Within rev-vdW-DF2, tmeda adsorbed on Al-terminated Ni2Al3(10-11) (tmeda: tetramethylethylenediamine) is found to have a d(N_ads–Al_surf), shortest of 2.26 angstrom, a max. C-N bond length (adsorbate) of 1.50 angstrom and an adsorbate C–C bond length of 1.53 angstrom.
Within HSE06, Al on Zr's site next to Cl on O's site in monoclinic ZrO2 (P21/c) (charge -1, spin 1/2, on the O site with 3 Zr at a mean 2.09 Å, about C1 symmetry, nucleus: Cl with 1 Al at 2.33 Å and 2 Zr at 2.52 to 2.53 Å, part of the defect, 2.52 Å from the atom with the most spin) is found to have a ³⁵Cl quadrupole coupling constant of -15.4 MHz, a quadrupolar asymmetry parameter ηQ of 0.78, a net spin within the atom's Voronoi cell of 0.010 electrons and a d-orbital spin population in the atom's PAW sphere of 0.002 electrons.
An Al–W defect pair (AlZr–WHf) in ordered Hf0.5Zr0.5O2 (Pc) (polar orthorhombic phase, Hf and Zr in alternate (001) planes, charge +2, spin 1/2, about C1 symmetry, nucleus: O with 1 W at 1.97 Å and 2 Zr at 2.09 to 2.39 Å, 2.7 Å from the atom with the most spin) was studied in HSE06, where its ¹⁷O isotropic hyperfine coupling constant equals -7.78 MHz, its anisotropic ¹⁷O hyperfine coupling constant b (A∥ = a + 2b) equals -6.96 MHz, its ¹⁷O quadrupolar coupling constant CQ equals -3.59 MHz, its quadrupolar asymmetry parameter ηQ equals 0.73, its net spin within the atom's Voronoi cell equals 0.038 electrons and its spin-up minus spin-down s occupation in the atom's PAW sphere equals 0.001 electrons.
Within transition-state theory on r2SCAN+rVV10, one HF molecule in GeSe2 in the amorphous state (at the bottleneck of one simulation cell, centered 2.07 Å from the nearest atom of the unperturbed glass, shortest guest–host contact H···Se 2.05 Å) (remark: not checked against measurements; a learned potential made the glass; a lower path may be missing; uncertain by an order of magnitude or more; a real film may be far more permeable) is found to have a log_10 of the 200 °C dilute-gas permeability through that cell, expressed in mol s⁻¹ m⁻¹ Pa⁻¹ of -16.5 and a log_10 of the 400 °C dilute-gas permeability through that cell, expressed in mol s⁻¹ m⁻¹ Pa⁻¹ of -15.9.
SiH3Cl on Si-precovered (15.6 nm⁻²), Si-terminated NiSi2(111) (cell cross-section 1.15 nm^2) was studied in RPBE//rev-vdW-DF2 (remark: the same calculation in rev-vdW-DF2 missed its lab check on clean surfaces), where its adsorbate binding energy (negative = attractive) equals 0.16 eV and its shift in adsorption energy vs. the clean surface (positive if weaker) equals 0.01 eV.
Within G0W0@ωB97X-D3(BJ)//ωB97X-D3(BJ), gaseous W(OH)3 (name: trihydroxotungsten) (remark: not checked against measurements; a ground state's spin is unsure) is found to have a binding energy of occupied level 7 counted down from the HOMO, degenerate levels counted once of 16.6 eV, a binding energy of occupied level 8 counted down from the HOMO, degenerate levels counted once of 16.9 eV, a binding energy of occupied level 9 counted down from the HOMO, degenerate levels counted once of 17.3 eV and a binding energy of occupied level 10 counted down from the HOMO, degenerate levels counted once of 30.5 eV.
the gas-phase reaction HfCl(OMe)3 → Hf(OMe)3 + Cl was studied in a collision-limit estimate on ωB97M-V//PBE0-D3(BJ) (remark: not checked against measurements), where its log10 of an upper bound on the high-pressure rate constant in s⁻¹ at 200 °C equals -39.9, its log10 of an upper bound on the high-pressure rate constant in s⁻¹ at 300 °C equals -29.8 and its log10 of an upper bound on the high-pressure rate constant in s⁻¹ at 400 °C equals -22.7.
the reaction Ru(cod)(CO)3* → Ru(cod)(CO)2* + CO* on Ru(0001) precovered with 7.5 NH per nm² (1.59 nm² cell, cod: 1,5-cyclooctadiene) was studied in harmonic transition-state theory on RPBE//rev-vdW-DF2 (remark: the layer has a lower arrangement that the search missed; may be too fast, as any rise to the separated fragments isn't counted), where its log10 of the probability of reaction per impinging gas molecule at 300 °C, provided the layer does not block it equals -9.7.
Si on Ga's site near the interface of amorphous SiO2 on β-Ga2O3(-201) (2.5 Å from interface 1 on the β-Ga2O3 side) was studied in r2SCAN (remark: one site in one model; shallow levels aren't counted), where its stable charge across the gap of β-Ga2O3 equals 1 e.
Within r2SCAN, an Ag substitutional on Zn (AgZn) in zinc blende SZn (F-43m) is found to have an unpaired electron count at charge 0 of 1 and an unpaired electron count at charge -1 of 0.0.
Within PBEsol at r2SCAN's lattice, a C–Ga defect pair (CO–GaAl) in sapphire (Al2O3) (charge +3, C1 symmetry, local vibrational mode: the 2nd highest of 2, an asymmetric O-C-O stretch) (remark: its lab check passed, but had no case like this) is found to have a harmonic frequency ω of 970 1/cm.
a parallel-plate capacitor of wurtzite-type Al0.67Sc0.33N(0001) with both Mo(110) plates grounded (8 cation planes thick, ordered alloy with zigzag chains of the rarer cation, bcc Mo strained to fit the film, abrupt single-domain model, with W in place of the metal of the electrode's first plane at its top interface, polarized away from the top interface) was studied in HSE06 band edges on the r2SCAN+rVV10 line-up (remark: this method missed its lab check), where its electron SBH at the interface on the tail side of the polarization vector equals 1.35 eV, its φBn at the interface where P points from the film into the electrode equals 1.77 eV, its φBp at the interface where P points from the electrode into the film equals 2.90 eV and its depth of the valence-band maximum below the electrode Fermi level (P toward the interface) equals 2.48 eV.
Within LDA on r2SCAN+rVV10 geometries, a substrate-free ZrO2 film 6 cation layers thick, cut parallel to the (001) plane of the monoclinic P21/c crystal (2 × 1 lateral supercell, no passivation, La_Zr ×1 and F_O ×1 per 54 Å² cell, dopants in the second cation plane) (remark: not checked against measurements) is found to have a La solution energy with hexagonal La2O3 and HF as sources and monoclinic ZrO2 and H2O as sinks of -1.311 eV per La and a doping-induced change in the vacuum level difference (dopant-side surface minus opposite surface) of 0.32 eV.
Within rev-vdW-DF2//r2SCAN+rVV10, the reaction Al* + 3 F* + CH3COOH(g) → Al vacancy + AlF2(CH3COO)(g) + HF(g) at a top Al atom (originally bonded to 6 F) on sixfold-coordinated site on the α-AlF3 (01-12) surface (1.92 nm^2 surface supercell) (remark: r2SCAN+rVV10 missed its lab check on which materials etch) is found to have an energy change of the overall reaction per etched atom of 4.41 eV.
the reactant complex of the gas-phase oxidative addition Ru(C2H5)Cp(CO) + PH3 → RuH(C2H5)(PH2)Cp(CO) (total electron spin 0) was studied in ωB97X-D3(BJ), where its entropy change from the isolated reactants at 298 K and 1 bar equals -147.0 J/(mol K) and its Hirshfeld group charge Q of the atoms originating from the first reactant equals -0.14 e.
Pb on Cd's site in wurtzite CdSe (P63mc) was studied in r2SCAN+rVV10 with HSE06 band edges (remark: such peaks were too low in GaN), where its PL band maximum ħω_max for radiative capture of a CBM electron in charge state +1 equals 0.66 eV.